cubic Ag2O, (1 1 1)-oriented surface, film 5.4 angstroms in thickness; vdW-DF-C09 (remark: doubtful: it includes the strain energy of another functional's geometry); surface energy: 0.8 J/m2
Pb3Mg [P-6m2, no. 187], (11-20)-oriented surface, film 7.0 angstroms in thickness; optB88-vdW; surface energy: 0.5 J/m2
SnCdAg2 [P21/m, no. 11], (0 1 0)-oriented surface, film 4.8 angstroms in thickness; DFT-PBE; mean distance to the nearest neighbour: 2.967 Å; distance between the film's outermost nuclei: 2.730 Å; shortest distance between two atoms: 2.964 Å
Ga2SeS, freestanding sheet; DFT-PBE; mean distance to the nearest neighbour: 2.406 Å; height between the outermost atoms: 4.930 Å; lattice constant a: 3.733 Å; lattice constant b: 6.453 Å; mean distance from Se to its 3 nearest neighbours: 2.488 Å; mean distance from S to its 3 nearest neighbours: 2.385 Å